trigonal Co$_{2}$NiCu$_{3}$ [P3m1] | MACE-MPA-0 (machine-learned potential) (remark: without LO-TO splitting) | highest-frequency Γ mode without LO–TO splitting 252 cm⁻¹
triclinic CuFeBr$_{2}$I$_{2}$ [P1], +2% (010) biaxial strain | r²SCAN (remark: doubtful) | conduction-band effective mass 5.07 mₑ